With r2SCAN+rVV10//rev-vdW-DF2, we obtain for CN* on Co(0001) (0.85 nm² cell) (remark: not checked against measurements; the surface itself rearranges; its magnetic state may differ from rev-vdW-DF2's) a mean energy of formation per adspecies at a surface density of 5.9 nm⁻², relative to CH4(g), NH3(g) and H2(g) of 2.29 eV and a mean energy of formation per adspecies at a surface density of 7.1 nm⁻², relative to CH4(g), NH3(g) and H2(g) of 2.45 eV.

With DFT-LDA, we obtain for Pca2₁ Hf0.5Zr0.5O2 with 3.12% C on the cation sites (stress-free, one quasi-random Zr16Hf15CO64 cell) (remark: not checked against measurements) a computed Eg (counting any defect levels) of 3.60 eV.

Calculations on the band of the Hf-Cl stretch of Cl bonded to Hf (the lower in wavenumber of 2 such; one mode per cell) at the reacting site after the step O-HfCl3* + N2H4 → O-HfCl2(NHNH2)* + HCl (earlier: HfCl4 binds at O-H and loses Cl as HCl) on α-cristobalite SiO2(101) with 4.9 single silanols per nm² (1.6 nm² cell) with rev-vdW-DF2 (remark: not checked against measurements; the product may have lower forms; less sure, as it couples to atoms that were held) yield an infrared band strength per cell for out-of-plane polarisation of 4.9 km/mol.

Calculations on the gas-phase abstraction Ni(tmeda)Cl2 + CH3 → Ni(tmeda)Cl + CH3Cl (tmeda: tetramethylethylenediamine) with PW6B95-D3(BJ)//ωB97X-D3(BJ) (remark: the same calculation in ωB97M-V missed its lab check on activation energies; spin-contaminated; a far lower saddle may exist) yield an enthalpic barrier at 298 K from infinitely separated reactants along the doublet reaction path of 53.9 kJ mol⁻¹.